Computed values

At the r2SCAN+U shifted to the HSE06 gap level, Ca$_{2}$MoO$_{6}$Ta in C2/m, #12 shows a refractive index at 589 nm (at 25° from a) of 2.32, a refractive index at 589 nm (at 27° from b) of 2.35 and a refractive index at 589 nm (at 29° from c) of 2.37. At the r2SCAN shifted to the HSE06 gap + SOC level, F$_{2}$InTl in P4mm, #99 shows a calculated onset above band gap of 0.82 eV, an onset of direct absorption at 10 per μm of 2.34 eV, a direct absorption at 589 nm of 7.8 per μm and an efficiency of an ideal solar cell 0.5 μm thick by direct absorption of 6.3 %. At the r2SCAN+rVV10 level, C$_{22}$H$_{12}$N$_{6}$NiS$_{4}$ in P-1, #2 shows an elastic constant (C45) of 2.1 GPa, an elastic constant (C46) of -5.3 GPa and an elastic constant (C56) of 4.9 GPa. At the r2SCAN+rVV10 level, La$_{4}$P$_{5}$Y in I4/m, #87 shows a plasma frequency of 0.44 eV, a rms Fermi velocity of 2.94 ×10⁵ m/s and a resistivity times mean free path of 812 ×10⁻¹⁶ Ω m². According to r²SCAN, GaMg$_{2}$Pd$_{2}$Sc$_{5}$ in P4/mbm, #127 has an electrons per atom (filled shells, Ga 4p) of 2.8 and a band centre from the Fermi level (filled shells, Ga 4p) of -2.03 eV. According to r²SCAN, Al$_{3}$LaZn in I-4m2, #119 has a states at the Fermi level per eV per atom of its element (La 5d) of 0.32, a states at the Fermi level per eV per atom of its element (La 4f) of 0.10, a states at the Fermi level per eV per atom of its element (Zn 3d) of 0.008 and a states at the Fermi level per eV per atom of its element (Al 3p) of 0.15. At the r²SCAN level, Co$_{5}$CrIr$_{6}$ in Immm, #71 shows a site moments (Cr) of -2.48 μB. At the r²SCAN level, CeCoH$_{6}$ in R-3m, #166 shows a mean Bader basin volume (Ce) of 18.7 Å³, a mean Bader basin volume (Co) of 10.7 Å³ and a mean Bader basin volume (H) of 5.9 Å³.